{"compound": "MgInAlTe4 (magnesium indium aluminum telluride)", "space_group": "#82", "method": "r2SCAN", "volume [Å³/atom]": 34.3}
{"compound": "pyrite-type CdS2", "space_group": "Pa-3", "method": "PBE", "magnetic moment [μB/atom]": 0.00}
{"compound": "FeCaO2Cl", "space_group": "#11", "method": "r2SCAN+U", "magnetic moment [μB/atom]": 0.00}
{"compound": "SrO2 (strontium dioxide)", "space_group": "#139", "method": "HSE06", "magnetic moment [μB/atom]": 0.00}